Simulation summary

When the CrNdO4 (110) surface in I41/amd, tetragonal (slab thickness = 5.1 Å) is calculated with DFT (PBEsol), the net magnetization is 0.67 Bohr magnetons per atom.
When Ce2S3 in Pnma is calculated with DFT (r2SCAN), the net magnetization is 0.38 Bohr magnetons per atom.
When the Ir3Mn (111) surface in Pm-3m, cubic (slab thickness = 6.5 Å) is calculated with DFT (PBEsol), the net magnetization is 0.56 Bohr magnetons per atom.
We ran DFT (r2SCAN) on the IrMnCaGe2 (100) surface in I-4m2, tetragonal (slab thickness = 4.0 Å) and found that its net magnetization is 0.85 Bohr magnetons per atom.